DFT results

In-site Rh in Al3 As4 In1 (P-43m, #215) (alloy with ordered site occupancies) was studied in DFT-r2SCAN (remark: this charge state isn't settled), where its Bader charge of the Rh atom (defect charge 0) equals 0.01 e.